DFT-LDA predicts that a (010)-oriented surface of Fe₂CoPt in Immm (d_slab = 6.4 Å) (remark: doubtful: it includes the strain energy of another functional's geometry) has a surface energy of 2.41 J/m2.
r²SCAN predicts that a (010)-oriented surface of Cd₃S₂Se in Imm2 (d_slab = 18.8 Å) has a surface energy of 0.46 J/m2.
GGA-PBEsol predicts that a (110)-oriented surface of cubic AlN in F4̄3m (d_slab = 7.7 Å) has a surface energy of 2.43 J/m2.
r²SCAN gives the (11-20) surface of MoSiC2 in P3m1 (7.7 Å film) a surface energy of 2.04 J/m2.
r²SCAN gives the (100) surface of TaNbN2 in Imm2 (4.4 Å film) (remark: doubtful: it includes the strain energy of another functional's geometry) a surface energy of 3.30 J/m2.
SevenNet-0 (machine-learned potential) gives a (101̄0)-oriented surface of HfMnGe in P6̄2m (d_slab = 5.7 Å) a surface energy of 2.04 J/m2.
r²SCAN predicts that a (010)-oriented surface of InGa₂As₃ in Cmc2₁ (d_slab = 3.5 Å) has a surface energy of 0.47 J/m2.
MEAM (force field) predicts that a (110)-oriented surface of Fe₂CoNi in Pmmm (d_slab = 4.0 Å) has a surface energy of 2.11 J/m2.